Calculated properties

GGA-PBEsol run on orthorhombic TaIr (space group Pmma, no. 51), indium-for-tantalum substitution (In_Ta) (site 1 of 2), 1 in every 12 substituted finished: substitution energy E_sub = 1.43 eV
mBEEF run on trigonal Pd2In3 (space group P-3m1, no. 164), beryllium-for-palladium substitution (Be_Pd), 1 in every 18 substituted (remark: doubtful: it includes the strain energy of another functional's geometry) finished: substitution energy E_sub = 1.95 eV
r2SCAN+rVV10 run on monoclinic Ga3Al3P5As (space group P2, no. 3), tin-for-aluminum substitution (Sn_Al) (next to 1 As and 3 P), 1 in every 6 substituted finished: substitution energy E_sub = 2.35 eV
r2SCAN+SOC run on tetragonal Au3Cu2Ge (space group P4/mmm, no. 123), lead-for-germanium substitution (Pb_Ge), 1 in every 4 substituted finished: substitution energy E_sub = -0.04 eV
GGA-PBEsol run on ScPdGe (space group P31m), As substituting for Ge (next to 6 Pd and 3 Sc), 1 in 9 finished: substitution energy E_sub = -0.11 eV
GGA-PBEsol run on tetragonal Nb3Au2 (space group I4/mmm, no. 139), lutetium-for-niobium substitution (Lu_Nb) (next to 5 Au and 9 Nb), 1 in every 15 substituted finished: substitution energy E_sub = -0.18 eV
r²SCAN run on AlB2-type VB2 (space group P6/mmm), Lu substituting for V, 1 in 8 finished: substitution energy E_sub = 0.76 eV
MACE-MPA-0+D3(BJ) (machine-learned potential) run on chalcopyrite MgSiAs2, antimony-for-magnesium substitution (Sb_Mg), 1 in every 16 substituted finished: substitution energy E_sub = 1.69 eV
SCAN+rVV10 run on AgIn5Te8 (space group P-42m), As substituting for Te (next to 3 In), 1 in 16 (remark: doubtful: it includes the strain energy of another functional's geometry) finished: substitution energy E_sub = 0.72 eV
MS1 run on chalcopyrite CdGeAs2 (space group I-42d, no. 122), tungsten-for-germanium substitution (W_Ge), 1 in every 8 substituted (remark: doubtful: it includes the strain energy of another functional's geometry) finished: substitution energy E_sub = 2.46 eV
LDA run on monoclinic In2Ga3P3As2 (space group Cm, no. 8), magnesium-for-gallium substitution (Mg_Ga) (site 2 of 3), 1 in every 9 substituted (remark: doubtful: it includes the strain energy of another functional's geometry) finished: substitution energy E_sub = 0.21 eV
GGA-PBEsol run on monoclinic SnGa4S7 (space group Pc, no. 7), chlorine-for-sulfur substitution (Cl_S) (site 4 of 7), 1 in every 14 substituted finished: substitution energy E_sub = 1.23 eV
r2SCAN+SOC run on trigonal Ta2NbWS8 (space group P3m1, no. 156), phosphorus-for-sulfur substitution (P_S) (site 4 of 8), 1 in every 32 substituted (remark: doubtful: it includes the strain energy of another functional's geometry) finished: substitution energy E_sub = 2.09 eV
r2SCAN+D3(BJ)-ATM run on monoclinic Cs2CdI4 (space group P2_1/m, no. 11), indium-for-cadmium substitution (In_Cd), 1 in every 4 substituted finished: substitution energy E_sub = 1.05 eV
GGA-PBEsol run on tetragonal ordered AlP0.25As0.75 (space group I-42m, no. 121), germanium-for-phosphorus substitution (Ge_P), 1 in every 5 substituted finished: substitution energy E_sub = 2.17 eV
LDA run on Ruddlesden-Popper Ba2ZrO4 (space group I4/mmm), H substituting for O (next to 2 Zr), 1 in 20 (remark: doubtful: it includes the strain energy of another functional's geometry) finished: substitution energy E_sub = 5.78 eV